First-principles data

PBEsol+U run on monoclinic CuAuCs2O2 [C2/m, No. 12], (010) surface plane, thickness t = 5.8 Å finished: ionization potential = 2.05 eV